Calculated properties

formula, space group, system, expt., functional, remark, result
Cr5Rh, P4/mmm, -, -, MVS, doubtful, N(E) within ~0.4 eV of E_F 0.727 states/eV per atom; spin polarisation in the vicinity of the Fermi level 71.08 %; largest local magnetic moment (spin contribution) 3.067 μ_B
RhNi4CuAl6, Amm2, "neutral Ni-on-Al antisite defect (Ni_Al) (next to 6 Al, 6 Ni and 2 Rh), 24-atom cell, μ_i = μ_i(pure element)", -, r2SCAN, -, ΔE_f 1.40 eV
CdHgTe2, P3m1, "In replacing Cd (In_Cd) (site 3 of 3), 1/9 substitution", -, HSE06, doubtful: it includes the strain energy of another functional's geometry, substitution energy E_sub 1.03 eV
L12 PtNi3, Pm-3m, "(111) surface, 8.3 Å film", -, LDA, doubtful, net spin moment 0.56 μB per atom
yttrium aluminum garnet (Y3Al5O12), -, "Zr replacing Y (Zr_Y), 1/12 substitution", "undoped Y3Al5O12 (garnet, Ia-3d): optical gap = 6.2 eV (approximate, ultraviolet absorption)", HSE06+SOC, -, calculated width of the largest electronic gap close to E_F 4.513 eV; calculated HOMO-LUMO gap 1.704 eV; total spin magnetic moment of the cell 1 μ_B; largest local magnetic moment (spin contribution) 0.614 μ_B; maximum absolute local orbital moment 0.014 μ_B
Ba4Ru4As3P, I4mm, -, -, r2SCAN, -, mass per unit volume 5.816 g/cm^3; average nearest-neighbor distance ⟨d_NN⟩ 2.691 Å; cell length a 5.888 Å; lattice parameter c 19.92 Å; mean interatomic distance between phosphorus and its 4 nearest neighbouring atoms 2.320 Å; mean interatomic distance between arsenic and its 4 nearest neighbouring atoms 2.442 Å
MgZrPtAg, F-43m, -, -, mBEEF, -, N(E) within ~0.2 eV of E_F 0.628 states/eV per atom; mean carrier speed at the Fermi energy 4.672 10⁵ m/s
Zr5In, Cmmm, -, -, LDA, -, N(E) within ~0.2 eV of E_F 1.183 states/eV per atom
CsIBr2, R-3m, "(11-20)-oriented surface, film thickness 12.8 Å", -, vdW-DF3-opt1, -, surface energy per unit area 0.18 J/m²
B4PAs2Sb, Pmm2, "neutral P self-interstitial (P_i), 64 atoms/cell", -, r2SCAN, -, total spin magnetic moment of the cell 0.926 μ_B; largest local magnetic moment (spin contribution) 0.088 μ_B
Mg2Zn3SSe4, Cm, -, -, PET-OMat-S (machine-learned potential), -, formation enthalpy -0.94 eV/atom
MgZrNi, P-62m, -, -, r²SCAN+rVV10, -, formation enthalpy -0.18 eV/atom
Zr2V3Ir, R-3m, "Pt replacing Ir (Pt_Ir), doped with 25% platinum", -, r²SCAN+SOC, "doubtful: the average over energy may be far from the value at the Fermi level itself, and can even change the other way", N(E) within ~0.4 eV of E_F 0.804 states/eV per atom
In5P4As, I-4, "neutral missing In atom (v_In) (next to 1 As and 3 P), 30 atoms/cell", -, B3LYP, "doubtful: the k-mesh, or the interpolation on it, may be too coarse", total spin magnetic moment of the cell 3 μ_B; largest local magnetic moment (spin contribution) 0.283 μ_B
CoAl, P3m1, -, "CoAl (Pm-3m): band gap = 0 eV (metallic, no gap)", HSE06, -, calculated energy band gap 0.00 eV
HfO2, P42/nmc, "(100) surface, 3.6 Å film", -, r2SCAN, "doubtful: the cells may differ in a second way, such as a distortion that only some of them made, so their differences needn't come from the stated change", surface energy per unit area 1.12 J/m²
Sn2PtSe6, C2/m, "Bi substituting for Se (next to 1 Pt and 2 Sn), 1 in 18", -, r²SCAN+rVV10, -, cell length a 13.72 Å; lattice parameter b 3.786 Å; lattice parameter c 8.842 Å; mean dopant-site bond length (CN = 3) 2.914 Å; ΔV_atom/V_atom 0.733 %
ScAuIn5, P4/mmm, "neutral Sc-on-In antisite (12-fold site), 28-atom cell, from the pure elements", -, r2SCAN, -, ΔE_f -1.33 eV
Ag8Cu, P-1, "(001) surface, 6.1 Å film", -, r²SCAN+D3(BJ)-ATM, doubtful, E_vac − E_F 4.16 eV
ZrTa2MoS8, Pmm2, -, -, r²SCAN+D3(BJ), doubtful: two programs disagree under rVV10, N(E) within ~0.4 eV of E_F 0.353 states/eV per atom
Ti2TaAl9, C2/m, "(100)-oriented surface, film thickness 20.5 Å", -, BEEF-vdW, -, N(E) within ~0.2 eV of E_F 0.482 states/eV per atom
Cs2VOF5, I4mm, -, -, r2SCAN, -, V/N 20.0 Å3/atom
WPtAl, I-4m2, -, -, HSEsol, -, N(E) within ~0.4 eV of E_F 0.344 states/eV per atom
InSc3O6, Cm, -, -, r2SCAN, -, V/N 12.4 Å3/atom
GaB2P3, Imm2, -, -, LDA+SOC, -, calculated direct band gap 0.677 eV
Mo2S2SeTe, -, "As replacing S (As_S) (site 2 of 2) in a sheet, doped with 8.33% arsenic", -, LDA, doubtful, E_vac − E_F 5.14 eV
HgZn5S3Se3, Pm, "neutral S-on-Se antisite defect (S_Se) (site 3 of 3), 24-atom cell, μ_i = μ_i(pure element)", -, r²SCAN+SOC, doubtful: it includes the strain energy of another functional's geometry, ΔE_f -0.23 eV
Ti4TaC4, I4/m, "neutral C self-interstitial (C_i), 36-atom cell, μ_i = μ_i(pure element)", -, MACE-MPA-0 (machine-learned potential), -, ΔE_f -1.86 eV
SrMg5In6, Cmmm, "(010) surface, 7.1 Å film", -, PBEsol, -, surface energy per unit area 0.74 J/m²
TaNb2Al, P4/mmm, -, -, optPBE-vdW, doubtful, mean carrier speed at the Fermi energy 3.375 10⁵ m/s
Fe6Ge2P, P-62m, "(10-10)-oriented surface, film thickness 21.8 Å", -, HSE06, -, net spin moment 1.68 μB per atom
Sc2Pd2Pb, P4/mbm, "neutral N interstitial, 30-atom cell, from the pure elements", -, PBEsol, doubtful, ΔE_f -0.75 eV